DFT results

[rVV10] C6H4BCl3N2Se (space group C2/m), at 4.5 GPa: computed E_g^dir = 1.196 eV
[HSE06] ordered In₀.₁₂₅Ga₀.₆₂₅Al₀.₂₅As (space group C2, monoclinic): computed E_g^dir = 1.408 eV, harmonic mean of the directional hole effective masses = 0.163 m_e
[optB88-vdW] AuNb₃Ta₂ (space group Cmmm, orthorhombic) (remark: doubtful: it includes the strain energy of another functional's geometry): formation energy per atom = -0.04 eV atom⁻¹
[MACE-MPA-0 (machine-learned potential)] TiZr₈ (space group P6/mmm, hexagonal): B_0 = 91 GPa